r²SCAN on HSE06 geometries predicts that a nearest-neighbor Be(Al)–B(Al) pair in AlN (charge 0, spin 1/2, about C1 symmetry, nucleus: N with 1 B at 1.60 Å and 2 Al at 1.95 to 1.96 Å, with the most spin) (remark: in a test radical the isotropic part was over 25% off the all-electron value) has a ¹⁴N isotropic hyperfine coupling constant of 50.5 MHz and a dipolar hyperfine coupling T of ¹⁴N (A∥ = A_iso + 2T) of 36.6 MHz.
DD-PBE0 on HSE06 geometries gives a nearest-neighbor V(B)–Mg(B) pair in c-BN (charge -1, spin 1/2, about C1 symmetry, nucleus: N with 4 B at 1.56 to 1.58 Å, 2.43 Å from the atom with the most spin) (remark: the ground state is unsure) a ¹⁴N isotropic hyperfine coupling constant of 7.35 MHz, a dipolar hyperfine coupling T of ¹⁴N (A∥ = A_iso + 2T) of 2.69 MHz, a ¹⁴N NQCC of 0.20 MHz and an atomic spin population (Voronoi partitioning) of 0.042 electrons.
DD-PBE0 on HSE06 geometries predicts that a nearest-neighbor P(N)–P(N) pair in GaN (charge +1, spin 1/2, about Cs symmetry, nucleus: N with 4 Ga at 1.92 to 1.96 Å, 3.3 Å from the atom with the most spin, mean of 2 alike) (remark: this charge is never the stable one) has a ¹⁴N isotropic hyperfine coupling constant of 7.68 MHz, a dipolar hyperfine coupling T of ¹⁴N (A∥ = A_iso + 2T) of 3.09 MHz, a ¹⁴N NQCC of 0.25 MHz and an atomic spin population (Voronoi partitioning) of 0.059 electrons.